DFT results

A neutral Sn-on-Ni antisite (site 1 of 3) in Sr2Ni4SnSb3 in P-4m2 (30-atom cell, from the pure elements) was studied in r²SCAN, where its E_form equals 1.43 eV. Within r²SCAN, a CrNiP(001) slab in No. 62 (t_film = 6.7 Å) (remark: not the ground state) is found to have a net magnetization of 1.06 μ_B/atom. ScPt2Zn in No. 139 was studied in r²SCAN, where its N(E) within ~0.4 eV of EF equals 0.299 states/eV per atom. Within r²SCAN, a neutral vacancy on the Ir sublattice (site 2 of 2) in Ir3B2 in No. 43 (simulation box of 30 atoms) is found to have an avg. 1NN radial relaxation around the defect (+ outward, − inward) of -0.064 angstrom and a greatest distance moved by any host atom of 0.141 angstrom. Mn2Fe3PtNi2 in Pm was studied in r2SCAN+rVV10, where its N(E) within ~0.4 eV of EF equals 0.624 states/eV per atom, its spin polarisation near the Fermi level equals -48.60 % and its highest spin moment of any atom equals 3.727 μB. Within EAM (force field), TiCu3Ag5 in No. 44 is found to have a compression modulus of 120 GPa. Within r²SCAN, a (110) film of MgTi2Mo (thickness ≈ 9 Å, indices referred to the ordered cell, Ag substituted for the outermost Mg) is found to have a N(E) within ~0.2 eV of EF of 1.045 states/eV per atom. Pt substituting for Co (site 6 of 7) in Ir5Rh2Co7 in P3m1 (14.3% Pt) was studied in TPSS, where its N(E) within ~0.4 eV of EF equals 1.202 states/eV per atom, its spin polarisation near the Fermi level equals -14.79 % and its highest spin moment of any atom equals 1.975 μB. a Ti3Co5Al2(110) slab in No. 123 (t_film = 8.2 Å) was studied in GGA-PBEsol, where its N(E) within ~0.2 eV of EF equals 0.600 states/eV per atom, its spin polarisation near the Fermi level equals 5.80 % and its highest spin moment of any atom equals 0.205 μB. Within DD-RSH-CAM, Ga incorporated on the Sn sublattice in Cd2SnSiO6 in No. 146 (1 in every 4 substituted) is found to have a net μ_spin per cell of 1 μB and a highest spin moment of any atom of 0.177 μB. CoPt4Pd in No. 123 was studied in PBEsol+DMFT, where its highest long-lived on-site d-electron moment in the paramagnetic (PM) phase equals 1.487 μB, its maximum instantaneous local moment of a d shell equals 1.877 μB and its mass enhancement factor equals 2.141. Within r²SCAN, the (100) surface of CaCu2GeS4 in I-42m (8.7 Å film) is found to have a theoretical band-gap energy of 1.36 eV.